Calculated properties

Crystal  Space group  Functional  Hyperbolic spectral bandwidth Δ(ħω) [eV]  Mean imaginary part of the interband dielectric function from 800 to 2500 nm
Hf2AuAl  P4/mmm  DFT (r2SCAN)  0.00  38
Ca2Pt4ZnAl3  P-4m2  DFT (r2SCAN)  0.00  50
MgPtAl2  Cmcm  DFT (r2SCAN)  0.00  29
Ca2Pd2Zn3  C2/m  DFT (r2SCAN)  0.00  40
La3AuZn2  P4/mmm  DFT (r2SCAN)  0.00  37
La2NiGa7  P-4m2  DFT (r2SCAN)  0.00  47
Mg2Ag3In  C2/c  DFT (r2SCAN)  0.00  52
SmPtAl  Pnma  DFT (r2SCAN)  0.00  42
Mg4RhPd  P4/mmm  DFT (r2SCAN)  0.00  26
LaNi2GaP  P4/nmm  DFT (r2SCAN)  0.00  26
BaNi2Si2  I4/mmm  DFT (r2SCAN)  0.00  19
Ca2Pt3Si5  Ibam  DFT (r2SCAN)  0.00  37